When 4H-ZnS is calculated with HSE, the computed direct gap Eg^dir is 3.41 eV. In the lab, it shows a band gap of 3.85 eV (4H).
We ran HSE on Tl(OH)F2·H2O [Cm, monoclinic] and found that its computed energy gap is 3.89 eV.